DFT results

Compound & Space group & Case & Method & Calculated energy gap [eV] & experiment \\
\hline
trigonal ordered In0.5Ga0.5As & P3m1 & - & HSE06+D3(BJ) & 0.2 & In0.5Ga0.5As (alloy, F-43m): band gap 0.81 eV \\
cubic Cu3TaTe4 & P-43m & - & PBE0 & 2.6 & - \\
tetragonal ordered SrHf0.25Zr0.75O3 & P4/m & - & DFT-r2SCAN & 4.4 & - \\
trigonal HfTaNbC3 & P3m1 & (11-20) face, 8.0 Å slab & DFT-PBEsol & 0.0 & - \\
WC-type NbN & P-6m2 & (11-20) face, 8.8 Å slab & DFT-PBEsol & 0.0 & bulk NbN (phase not stated): band gap 0 eV (a metal, no gap) \\
cubic Sn & Ia-3 & - & DFT-PBE & 0.0 & Sn (α): band gap 0.0 eV (0 K, direct) \\
hexagonal KMgSb & P63mc & - & PBE0@PBE & 1.9 & - \\
trigonal GeMg2Se3 & P-3m1 & (11-20) face, 7.9 Å slab & DFT-HSE06 & 1.9 & - \\